- iron protactinium sulfide (FePa2S6) (P2_1/c, monoclinic): r²SCAN V/N 20.3 Å³/atom
- indium zirconium sulfide (InZr5S8) (C2/m, monoclinic): r²SCAN V/N 22.1 Å³/atom
- Ru2I3Cl3 (Pm, monoclinic): r2SCAN+rVV10 V/N 28.1 Å³/atom
- Zr3AuC (Cmcm): r²SCAN V/N 18.1 Å³/atom